DFT results

Formula; Space group; System; Functional; Mean LTC in 50 nm grains at 300 K from Boltzmann transport calculations using a machine-learned force field [W m-1 K-1]
Ru3RhSb9Te3; R3; temperature: 300, grain: 50; Boltzmann equation in PET-MAD, on a structure that the potential relaxed and DFT didn't; 3.19